pristine (111) facet of Al, ordered monolayer of the phosphonic acid C6H7O3P (R-PO(OH)2 → RPO3* + H2, R = phenyl), 4.15 molecules per square nanometre, with 2 in the computational cell
functional: optB88-vdW on rev-vdW-DF2 geometries
remark: not checked against measurements; noisy by about 0.05 eV
WF of the uncoated surface: 4.21 eV

pristine (111) facet of Ir, ordered monolayer of the phosphonic acid C6H7O3P (R-PO(OH)2 → RPO3H* + ½ H2, R = phenyl), 4.49 molecules per square nanometre, with 2 in the computational cell
functional: BEEF-vdW on rev-vdW-DF2 geometries
remark: not checked against measurements
WF of the uncoated surface: 5.72 eV

pristine (110) facet of Cu, ordered monolayer of the carboxylic acid C9H18O2 (R-COOH → RCOO* + ½ H2, R = octyl), 5.58 molecules per square nanometre, with 1 in the computational cell
functional: r²SCAN+rVV10 on rev-vdW-DF2 geometries
remark: not checked against measurements
WF of the uncoated surface: 4.55 eV